Calculated properties

## amorphous Ga-Zn-O with Ga:Zn = 1:5, Zn atom (bonded to 4 O; 3.85 Å from the defect) at an O vacancy holding one H (charge +1; as H on metal; the missing O was bonded to 1 Ga and 2 Zn; nearest metals Ga at 1.7 Å, Zn at 1.9 Å, Zn at 2.1 Å, Ga at 3.2 Å and Zn at 3.2 Å)
r²SCAN results
remark: not checked against measurements; a learned potential made the glass; without the cell's charged background, about 0.2 eV higher per unit of positive charge; with the core hole its sign may differ
Zn 1s binding energy shift in the initial-state approximation, relative to the Zn mean in the pristine film: 0.10 eV
initial-state Zn 1s core-level shift (CLS) from the same atom's binding energy in the pristine structure: 0.13 eV

## In-Ga-Zn oxide (amorphous, 2:1:3 metal atomic ratio), Zn atom (neighbours O at 1.88, 2.00 and 2.08 Å; H at 1.62 Å; nearest metal In at 2.82 Å; 1.62 Å from the defect) at interstitial H (charge -1; as H on metal; nearest metals Zn at 1.6 Å, In at 1.9 Å, Zn at 2.4 Å, Zn at 2.5 Å and Ga at 2.9 Å)
r²SCAN results
remark: not checked against measurements; a learned potential made the glass; usually not the lowest form at this charge; without the cell's charged background, about 0.2 eV higher per unit of positive charge; with the core hole its sign may differ
Zn 1s binding energy shift in the initial-state approximation, relative to the Zn mean in the pristine film: 0.78 eV
initial-state Zn 1s core-level shift (CLS) from the same atom's binding energy in the pristine structure: 0.50 eV